Simulation summary

| crystal | space group | system | method | remark | isotropic hf interaction constant a of ⁶⁹Ga [MHz] | ⁶⁹Ga anisotropic hyperfine parameter b (A∥ = a + 2b) [MHz] |
|---|---|---|---|---|---|---|
| wurtzite GaN | P6$_3$mc | phosphorus-on-nitrogen substitution complexed with interstitial fluorine, charge 0, spin 1/2, about Cs symmetry, nucleus: Ga with 4 N at 1.96 to 1.98 Å, 3.18 Å from the atom with the most spin | PBEsol on HSE06 geometries | this charge is never the stable one; rough, as it's sensitive to the k-mesh; the isotropic part lacks core polarization | -4.49 | 0.35 |
| monoclinic InGaZnO$_4$ | P2/m | sulfur-on-oxygen substitution, Ga and Zn ordered in rows, charge +3, spin 1/2, on the O site with 3 In and 1 Zn at a mean 2.12 Å, about C1 symmetry, nucleus: Ga with 5 O at 1.86 to 2.15 Å, 4.13 Å from the atom with the most spin | HSE06 | this charge is never the stable one; the isotropic part lacks core polarization | -4.40 | -0.22 |
| β-Ga$_2$O$_3$ | - | missing gallium atom, charge -1, spin 1, on the Ga site with 4 O at a mean 1.84 Å, about C2h symmetry, nucleus: Ga with 6 O at 1.93 to 2.10 Å, 3.47 Å from the atom with the most spin, mean of 2 alike | PBEsol on HSE06 geometries | the isotropic part lacks core polarization | -2.84 | 0.17 |
| monoclinic ordered Hf$_{0.5}$Zr$_{0.5}$O$_2$ | Pc | gallium-on-hafnium substitution, polar orthorhombic phase, Hf and Zr in alternate (001) planes, charge -2, spin 1/2, about C1 symmetry, nucleus: Ga with 3 O at 1.96 to 2.12 Å, part of the defect and with the most spin | r2SCAN on HSE06 geometries | this charge is never the stable one; the isotropic part lacks core polarization; in a test radical the isotropic part was over 25% off the all-electron value | 7417 | 39.7 |
| ZB GaAs | - | chlorine-on-arsenic substitution, charge +1, spin 1/2, about C3v symmetry, nucleus: Ga with 3 As at 2.45 to 2.46 Å, with the most spin | r2SCAN on HSE06 geometries | this charge is never the stable one; the isotropic part lacks core polarization; in a test radical the isotropic part was over 25% off the all-electron value | 2155 | 78.5 |
| cubic GaP | - | missing gallium atom, charge 0, spin 3/2, about Td symmetry, nucleus: Ga with 4 P at 2.36 Å, 4.58 Å from the atom with the most spin, mean of 12 alike | r2SCAN on HSE06 geometries | the isotropic part lacks core polarization; in a test radical the isotropic part was over 25% off the all-electron value | -3.70 | -0.14 |